Calculated properties

crystal, system, method, remark, binding energy Eb of the iron 2p3/2 level with respect to the vacuum level of the surface without adsorbates (calibrated to one measured line) [eV]
hydroxyl-terminated α-Al2O3(0001) at a bridging OH coverage of 15.3 nm⁻², "Fe atom (in C4FeO4; bonded to 4 C, and to O of the surface) of the adsorbed product of the step Fe(CO)5 → Fe(CO)4* + CO, adsorbed at a surface density of 0.73 × 10¹⁴ per cm²", PBEsol ΔSCF on r2SCAN+rVV10 geometries, "its lab check passed, but had no case like this; its calibration, in a metal, may not carry over; the product may have lower forms; less sure, as electrons probably drifted into a level that the hole pulls down; less sure for a transition metal in a compound", 713.48